Calculated properties

Q: What does r2SCAN meta-GGA give for a neutral Co vacancy in LuCoH3 (Cmcm) (30-atom cell) (remark: doubtful: a label or description may not fit the structure that was computed)?
A: The avg. 1NN radial relaxation around the defect (+ outward, − inward) is 0.059 Å.

Task: estimate the r2SCAN+D3(BJ) result for a neutral vacancy on the Ti sublattice in MoTiS2Se2 (P3m1) (24-atom cell) (remark: doubtful: the cell, or its vacuum, may be too small for this result).
Answer: avg. 1NN radial relaxation around the defect (+ outward, − inward) 0.169 Å and maximum host-atom displacement 1.566 Å